## TiP-type HfP in P6_3/mmc
r2SCAN results
bulk modulus K: 153 GPa

## hexagonal TiAs in P6_3/mmc
r2SCAN results
bulk modulus K: 127 GPa

## orthorhombic Na2H(BH4) in Pmc2_1
r2SCAN results
bulk modulus K: 15 GPa

## orthorhombic SeO2 in Pbcm
r²SCAN+rVV10 results
bulk modulus K: 31 GPa

## BeMnAlO4 in Pnma
r²SCAN+U results
bulk modulus K: 205 GPa

## tetragonal HfZrNi in P4_2/mcm
PBE results
bulk modulus K: 125 GPa

## tetragonal B2C2N in I4_1/amd
r2SCAN results
bulk modulus K: 364 GPa

## L10 NiCu
r2SCAN results
bulk modulus K: 194 GPa

## KCo2In9 in P6/mmm
r2SCAN results
bulk modulus K: 57 GPa

## cubic Cr3AlC in Pm-3m, NSP calculation
r2SCAN results
bulk modulus K: 242 GPa

## LiScPb in P63/mmc
r2SCAN results
bulk modulus K: 57 GPa

## triclinic DyB2O4I in P-1
r²SCAN+rVV10 results
bulk modulus K: 32 GPa

## tetragonal MoGeSi in P4/nmm
r2SCAN results
bulk modulus K: 194 GPa

## orthorhombic HfRhGe in Pnma
r2SCAN results
bulk modulus K: 188 GPa

## cubic YNi2 in Fd-3m
PBE results
bulk modulus K: 118 GPa

## orthorhombic CaPtAl2 in Cmcm
r2SCAN results
bulk modulus K: 68 GPa

## tetragonal Lu3BiO4Cl4 in P4mm
r²SCAN+rVV10 results
bulk modulus K: 74 GPa

## CaTc2 in P63/mmc
r2SCAN results
bulk modulus K: 149 GPa

## KNa5O3 in R-3m
r²SCAN+rVV10 results
bulk modulus K: 22 GPa

## trigonal BeGeN2 in P-3m1
r²SCAN+rVV10 results
bulk modulus K: 117 GPa

## Sr3CaSi8 in R32
r2SCAN results
bulk modulus K: 65 GPa

## cubic HfPtSn in F-43m, NSP calculation
r2SCAN results
bulk modulus K: 153 GPa

## RbTlPbO2 in C2/m
r²SCAN+rVV10 results
bulk modulus K: 33 GPa

## cubic La3AlCl3 in Pm-3m, NSP calculation
r2SCAN results
bulk modulus K: 45 GPa